crystal, theory, remark, W_sep [J/m²]
dicobalt silicide (101) [Pnma]/yttrium oxide (110) [Ia-3], r2SCAN+rVV10, this method failed a lab check: work of separation, 1.71
Fm-3m Au(100) on Pm-3m RbCaF3(100), r2SCAN+rVV10, this method failed a lab check: work of separation, 0.461